First-principles data

With GGA-PBE, we obtain for ScIn₂GaN₄ in #65 a maximum first-shell N–neighbour separation r_max of 2.403 Å.
Calculations on Ga₃AlN₂P₂ in #35 (+2.4% biaxial strain in the (001) plane) with GGA-PBEsol yield a maximum first-shell N–neighbour separation r_max of 2.072 Å and an out-of-plane strain normal to (001) of -2.585 %.
With r²SCAN, we obtain for Ta2Nb2CN3 in Cm (-1.5% uniaxial strain along [100]) a maximum first-shell N–neighbour separation r_max of 2.363 Å and a mean ε_trans of 0.521 %.
Calculations on Zn₂GeSiN₄ in #4 (+1% biaxial strain in the (001) plane) with LDA yield a maximum first-shell N–neighbour separation r_max of 2.034 Å and an out-of-plane strain normal to (001) of -0.688 %.
With GGA-PBE, we obtain for TiTa2Nb2N5 in C2/m (-1% biaxial strain in the (001) plane) a maximum first-shell N–neighbour separation r_max of 2.301 Å and an out-of-plane strain normal to (001) of 0.776 %.
With r²SCAN, we obtain for HfTi₃N₄ in #12 (-3% biaxial strain in the (100) plane) a maximum first-shell N–neighbour separation r_max of 2.170 Å and an out-of-plane strain normal to (100) of 2.190 %.
Calculations on WMoN₂ in #25 (+1.5% biaxial strain in the (010) plane) with GGA-PBE yield a maximum first-shell N–neighbour separation r_max of 2.253 Å and an out-of-plane strain normal to (010) of -0.964 %.
With GGA-PBE, we obtain for CrWN₂ in #25 (remark: doubtful) a maximum first-shell N–neighbour separation r_max of 2.145 Å.
With LDA, we obtain for Sc3In2N5 in Immm a maximum first-shell N–neighbour separation r_max of 2.300 Å.
Calculations on ZrTi7N8 in P2/m (+2.4% uniaxial strain along [001]) with GGA-PBEsol yield a maximum first-shell N–neighbour separation r_max of 2.218 Å and a mean ε_trans of -0.613 %.
Calculations on HfTi₃N₂ in #38 (-0.5% biaxial strain in the (010) plane) with GGA-PBEsol yield a maximum first-shell N–neighbour separation r_max of 2.183 Å and an out-of-plane strain normal to (010) of 0.266 %.
With GGA-PBE, we obtain for ZrTi₅N₆ in #12 (-1% biaxial strain in the (001) plane) a maximum first-shell N–neighbour separation r_max of 2.224 Å and an out-of-plane strain normal to (001) of 0.580 %.
Calculations on Ti3MoCN in Imm2 (-1.5% uniaxial strain along [010]) with r²SCAN yield a maximum first-shell N–neighbour separation r_max of 2.098 Å and a mean ε_trans of 0.321 %.
Calculations on TaNbN₂ in #25 (at 3 GPa) with GGA-PBEsol yield a maximum first-shell N–neighbour separation r_max of 2.227 Å and a relative change in volume ΔV/V0 of -0.843 %.
With GGA-PBE, we obtain for Ta₃Mo₂CrN₆ in #12 (-0.75% biaxial strain in the (001) plane) a maximum first-shell N–neighbour separation r_max of 2.264 Å and an out-of-plane strain normal to (001) of 0.374 %.
With GGA-PBE, we obtain for Sc₂GaAlN₄ in #8 (-4.5% biaxial strain in the (001) plane) a maximum first-shell N–neighbour separation r_max of 2.831 Å and an out-of-plane strain normal to (001) of 7.539 %.